When K2Sn2S5 [C2/c, #15] is calculated with r2SCAN+rVV10, the shear modulus is 17 GPa and the Young's modulus is 43 GPa. When Cr2Rh2N [P4/mmm, #123] is calculated with DFT (r2SCAN), the shear modulus is 91 GPa and the Young's modulus is 238 GPa. We ran DFT (r2SCAN) on CuPdS2 [Pmna, #53] and found that its shear modulus is 15 GPa and its Young's modulus is 43 GPa. When SnWO4 [Pnna] is calculated with r2SCAN+rVV10, the shear modulus is 40 GPa and the Young's modulus is 105 GPa.